DFT results

Formula & Space group & Functional & Result \\
\hline
Ag2 Sb1 Se4 Y1 & P2/m, no. 10 & r2SCAN & Se 4p electron count per atom (filled states) 4.7; occupied Se 4p band center relative to the valence band maximum -3.27 eV \\
Dy1 Fe6 Ge6 & Cmcm, no. 63 & r2SCAN & Dy 5d electron count per atom (filled states) 2.6; centroid of the occupied Dy 5d PDOS (E$_{F}$ = 0) -3.54 eV; Fe 3d electron count per atom (filled states) 6.8; centroid of the occupied Fe 3d PDOS (E$_{F}$ = 0) -2.93 eV; Ge 4s electron count per atom (filled states) 1.4; centroid of the occupied Ge 4s PDOS (E$_{F}$ = 0) -9.36 eV \\
D023 ZrAl3 & I4/mmm & r2SCAN & Zr 4d electron count per atom (filled states) 3.5; centroid of the occupied Zr 4d PDOS (E$_{F}$ = 0) -2.36 eV; Al 3p electron count per atom (filled states) 2.1; centroid of the occupied Al 3p PDOS (E$_{F}$ = 0) -3.64 eV \\
Al3 C3 Mo4 Nb2 & C2/c, no. 15 & r2SCAN & Nb 4d electron count per atom (filled states) 4.1; centroid of the occupied Nb 4d PDOS (E$_{F}$ = 0) -3.34 eV; Mo 4d electron count per atom (filled states) 5.2; centroid of the occupied Mo 4d PDOS (E$_{F}$ = 0) -3.42 eV; Al 3p electron count per atom (filled states) 2.1; centroid of the occupied Al 3p PDOS (E$_{F}$ = 0) -3.50 eV \\